Within PET-MAD-S 1.6 (machine-learned potential), Hf₂Zr₃TiN₆ (space group No. 8) (under biaxial strain of +1% in the (001) plane) is found to have a mean atomic volume of 11.8 Å³ per atom.
Ca₄GdGa₂As₆ (space group No. 55) was studied in PBE+U, where its mean atomic volume equals 24.5 Å³ per atom.
ReIrCu₂P₆ (space group No. 148) (4 GPa) was studied in DFT-PBEsol, where its mean atomic volume equals 15.3 Å³ per atom.
InTaSe₄ (space group No. 187) (2 GPa) was studied in PBE+D3(BJ), where its mean atomic volume equals 21.7 Å³ per atom.
Fe₂PdMn (space group No. 156) was studied in DFT-PBEsol (remark: not the ground state; doubtful), where its mean atomic volume equals 11.6 Å³ per atom.
Si2CGe (space group P-4m2) was studied in PET-OMAD-S (machine-learned potential), where its mean atomic volume equals 15.0 Å³ per atom.
Within DFT-PBEsol, YSc5GaN7 (space group Cm) (+0.8% biaxial strain in the (001) plane) is found to have a mean atomic volume of 11.6 Å³ per atom.
Ba3P (space group P63/mcm) (at 2 GPa) was studied in r²SCAN+SOC, where its mean atomic volume equals 48.1 Å³ per atom.
CuInSn (space group No. 156) was studied in DFT-r2SCAN, where its mean atomic volume equals 21.2 Å³ per atom.
Pb₂HfZrO₆ (space group No. 123) was studied in DFT-PBE, where its mean atomic volume equals 14.5 Å³ per atom.
Within DFT-PBEsol, Sc₂InGaO₆ (space group No. 146) (under biaxial strain of +0.5% in the (0001) plane) is found to have a mean atomic volume of 11.5 Å³ per atom.
Nb₂WMoO₈ (space group No. 35) was studied in PET-OMat-S (machine-learned potential) (remark: doubtful: it relaxed to a cell whose proportions differ from the given one's by over 8%), where its mean atomic volume equals 12.6 Å³ per atom.